{"formula": "LaNi4Zn2", "sg": "I4/mmm", "case": "(101) surface, 11.7 Å film", "xc": "WC", "remark": "doubtful: it includes the strain energy of another functional's geometry", "surface energy per unit area [J m-2]": 1.61}